Computed values

Crystal & Symmetry & System & Method & Remark & Result & experimental value \\
\hline
RhCo & R-3m, No. 166 & - & r²SCAN & - & magnetic moment per atom 1.38 μB/atom & - \\
W2Ag & Fmmm, No. 69 & - & r²SCAN & - & volume 16.4 Å³ per atom & - \\
In7GaAs4P4 & Pm, No. 6 & - & r²SCAN & - & hole conductivity effective mass (directional harmonic mean) 0.108 mₑ & - \\
CsRbF4 & Cmmm & - & HSE06 & - & calculated band gap Eg 0.00 eV & - \\
Pd2Pt6Zr & Imm2, No. 44 & - & PET-MAD-S 1.6 (machine-learned potential) & - & volume 15.7 Å³ per atom & - \\
VFe & P4/nmm & - & r²SCAN & doubtful & mean density of states in a window of roughly ±0.2 eV centred on EF 0.470 states/eV per atom; average band velocity magnitude at EF 4.213 10⁵ m/s; spin polarisation of the electronic states near the Fermi level -6.07 %; largest local spin magnetic moment μ_spin 2.432 μ_B & VFe (Pm-3m): ordered moment 0.9 μB (for Fe, ordered alloy, sublattice average, slight atomic disorder, neutron diffraction) \\
MoCr5AlGa & Pmm2 & +2.4% biaxial strain in the (001) plane & r²SCAN & - & mean density of states in a window of roughly ±0.2 eV centred on EF 0.634 states/eV per atom; energy relative to the unstrained structure 18.88 meV/atom; average of the two in-plane principal stresses (tension taken as positive) 9.810 GPa & - \\
CSi4 & I-4m2, No. 119 & - & r²SCAN & - & mean density of states in a window of roughly ±0.2 eV centred on EF 0.063 states/eV per atom & - \\